Simulation summary

According to HSE06+BSE, ordered Ba0.5Sr0.5SO4 in R-3 has an exciton binding energy (lowest direct state) of 1.119 eV and a BSE refractive index at 589 nm of 1.701.
According to PBEsol+D3(BJ), SrPbSn2O6 in R3 (-1.6% uniaxial strain along [0001]) has an average volume per atom of 14.5 Å³ per atom.
At the PET-OMat-S (machine-learned potential) level, Au4Ga3 in I4/mmm (on the lattice of Au4Al3) (remark: without LO-TO splitting) shows an ω_max(Γ) of 209 1/cm.
At the rev-vdW-DF2 level, ZrTiPd in P4/nmm (-0.8% biaxial strain in the (001) plane) shows an average volume per atom of 17.8 Å³ per atom.
According to AFQMC, RbNa2F3 in Immm has an E_coh of 3.834 eV per atom.
According to MACE-MPA-0 (machine-learned potential), ordered In0.6Ga0.4P0.4As0.6 in R3m has a ΔEf of -0.26 eV per atom.
At the r2SCAN level, Cd3HgZn2Te6 in Cm (+2% biaxial strain in the (100) plane) shows a strain energy of 3.679 meV/atom and a mean biaxial stress (tension positive) of 0.879 GPa.
According to PET-OMat-S (machine-learned potential), SrLi2SiTe4 in I222 has a ΔEf of -0.86 eV per atom.
At the PBEsol level, NaBO2 in Cmc21 (+1.5% uniaxial strain along [010]) (remark: without LO-TO splitting) shows an ω_max(Γ) of 1438 1/cm.
According to HSE06, Ba2LaTaO6 in C2/m (-1% biaxial strain in the (001) plane) has a calculated band gap of 5.08 eV.
At the DD-RSH-CAM level, ordered Mg0.5Zn3.5S3O in P3m1 shows a calculated band gap of 3.47 eV.
At the HSE06+D3 level, Ir4Se3SF4 in R3m shows a calculated band gap of 2.38 eV.
At the LDA level, Cu5In in P-6m2 shows a calculated band gap of 0.00 eV.
According to PET-MAD-S 1.6+D3(BJ) (machine-learned potential), GaAl2N3 in Imm2 (-1% biaxial strain in the (001) plane) has an average volume per atom of 10.5 Å³ per atom.
At the PET-OMat-S (machine-learned potential) level, MnPbAl2 in I4/mmm shows an average volume per atom of 18.8 Å³ per atom.
According to DD-PBE0, SrZnC2O6 in R-3 has a calculated Eg (direct) of 8.742 eV.
According to LDA, Nb4AlC2As in P-6m2 has an average DOS within approximately ±0.2 eV of the Fermi level of 0.379 states/eV per atom.
According to B3LYP, rutile GeO2 in P42/mnm (+2% uniaxial strain along [110]) has a calculated band gap of 3.84 eV. When unstrained GeO2 (rutile, P42/mnm) is measured, the band gap is 4.68 eV.
At the WC level, Ti3Ir2Pd in P4/mmm shows an average DOS within approximately ±0.2 eV of the Fermi level of 1.129 states/eV per atom.
According to PBEsol, BaAg2P2 in I4/mmm (on the lattice of BaCu2P2) has an average nearest-neighbor distance of 2.656 Å and a mean distance d_avg of the 4 nearest atoms from the Ag site of 2.544 Å.
According to r2SCAN, LuScSe2O6F2 in Pm has an average volume per atom of 15.2 Å³ per atom.
At the r2SCAN level, KDyTe2 in R-3m shows a lowest ω_opt(Γ) (< 0 if imaginary) of 87.75 1/cm.
According to HSE06, Ta3Au in Pm-3n (on the lattice of Hf3Au) has a calculated band gap of 0.00 eV. When unstrained Ta3Au (A15, Pm-3n) is measured, the band gap is 0 eV (a metal, no gap).
According to r2SCAN, NiWF6 in R-3 (remark: without LO-TO splitting) has an ω_max(Γ) of 606 1/cm.